DFT results

Crystal & Space group & Theory & Result \\
\hline
Ca5Al2Sb6 & Pbam & the study of doping limits (r2SCAN+rVV10, against HSE06's band edges) & p-type doping limit above the valence-band top -0.54 eV; n-type doping limit below the conduction-band bottom -0.39 eV \\
orthorhombic MgZn$_{2}$Te$_{3}$ & Imm2 & the study of doping limits (r2SCAN, against HSE06's band edges) & p-type doping limit above the valence-band top -0.22 eV; n-type doping limit below the conduction-band bottom 0.36 eV; lower doping limit -0.22 eV \\
Sc3InS6 & I41/amd & the study of doping limits (r2SCAN, against HSE06's band edges) & p-type doping limit above the valence-band top 1.02 eV; n-type doping limit below the conduction-band bottom -0.51 eV; lower doping limit -0.51 eV \\
rhombohedral MgCd$_{4}$Te$_{5}$ & R3m & the study of doping limits (r2SCAN+rVV10, against HSE06's band edges) & p-type doping limit above the valence-band top -0.06 eV; n-type doping limit below the conduction-band bottom -0.147 eV \\